DFT results

* Mg$_{3}$TiRh$_{4}$ (R$\bar{3}$m), (11$\bar{2}$0) slab, slab thickness = 4.3 Å: DFT-r2SCAN average nearest-neighbor distance 2.536 Å, z$_{max}$ − z$_{min}$ of the slab's atomic positions 2.865 Å, closest atom–atom distance 2.407 Å
* ScHfIr$_{2}$ (P4/mmm), (110) slab, slab thickness = 6.6 Å: DFT-r2SCAN average nearest-neighbor distance 2.747 Å, z$_{max}$ − z$_{min}$ of the slab's atomic positions 4.672 Å, closest atom–atom distance 2.668 Å
* Hf$_{2}$TaRu (P4/mmm), (110) slab, slab thickness = 11.3 Å: DFT-r2SCAN average nearest-neighbor distance 2.768 Å, z$_{max}$ − z$_{min}$ of the slab's atomic positions 9.160 Å, closest atom–atom distance 2.675 Å
* BaZn (P6$_{3}$/mmc), (11$\bar{2}$0) slab, slab thickness = 11.5 Å: DFT-r2SCAN average nearest-neighbor distance 2.997 Å, z$_{max}$ − z$_{min}$ of the slab's atomic positions 9.407 Å, closest atom–atom distance 2.581 Å
* CrNiP (Pnma), (001) surface, 6.7 Å film: DFT-PBEsol (remark: not the ground state) average nearest-neighbor distance 2.256 Å, z$_{max}$ − z$_{min}$ of the slab's atomic positions 5.433 Å, closest atom–atom distance 2.186 Å
* Cs$_{2}$SCl$_{4}$Br$_{2}$ (I4/mmm), (101) slab, slab thickness = 11.9 Å: DFT-HSE06 average nearest-neighbor distance 2.645 Å, z$_{max}$ − z$_{min}$ of the slab's atomic positions 9.200 Å, closest atom–atom distance 2.280 Å
* Ga$_{2}$SeS (P2/m), atomically thin sheet, 1L: r2SCAN+D3(BJ) average nearest-neighbor distance 2.364 Å, distance between the outermost atomic planes 4.823 Å, a 3.678 Å, unit-cell parameter b 6.357 Å
* Pd2AgGa (P4/mmm), (110) surface, 6.2 Å film: DFT-r2SCAN average nearest-neighbor distance 2.601 Å, z$_{max}$ − z$_{min}$ of the slab's atomic positions 4.441 Å, closest atom–atom distance 2.479 Å
* NbRh$_{2}$Al, thin film exposing the (110) face, ~8 Å thick, outermost Al replaced by Sn: DFT-PBEsol average nearest-neighbor distance 2.590 Å, distance between the outermost atomic planes 7.109 Å, nearest-neighbor distance between a substituted site and the rest of the film 2.679 Å
* Ni$_{8}$Cu (I4/mmm), (110) slab, slab thickness = 5.2 Å: DFT-r2SCAN average nearest-neighbor distance 2.433 Å, z$_{max}$ − z$_{min}$ of the slab's atomic positions 3.429 Å, closest atom–atom distance 2.427 Å
* Nb$_{5}$Mo$_{4}$Al (P4/mmm), (110) slab, slab thickness = 9.1 Å: DFT-r2SCAN average nearest-neighbor distance 2.685 Å, z$_{max}$ − z$_{min}$ of the slab's atomic positions 7.748 Å, closest atom–atom distance 2.613 Å
* Sr$_{2}$Ag$_{2}$PBi (P3m1), (11$\bar{2}$0) slab, slab thickness = 9.3 Å: DFT-PBEsol average nearest-neighbor distance 2.749 Å, z$_{max}$ − z$_{min}$ of the slab's atomic positions 8.284 Å, closest atom–atom distance 2.411 Å